{"compound": "Wulff-shaped particle of brookite (Pbca) TiO2", "system": "Δμ(H2O) of -1.5 eV w.r.t. an isolated water molecule at 0 K, bulk and surface contributions only", "method": "LDA on r2SCAN+rVV10 geometries", "remark": "the same calculation in r2SCAN+rVV10 missed its lab check; probably wrong, as the bulk phases come out in the wrong order", "equivalent sphere diameter above which it is more stable than the rutile (P42/mnm) phase (at that phase's density) [nm]": 3.6}